formula; space group; case; theory; remark; result
YCo2Si2; I4/mmm; -; r2SCAN; -; calculated energy gap 0.00 eV
C5P4; R3c; -; r2SCAN+D3(BJ); doubtful; electron effective mass m* 2.23 m_e
NiWSe4; P2/c; ε = +1.5% along [100], all other strain components zero; r2SCAN; -; calculated energy gap 0.00 eV
PtAg3Au3In5; P3m1; -; HSE06; -; formation energy -0.07 eV atom⁻¹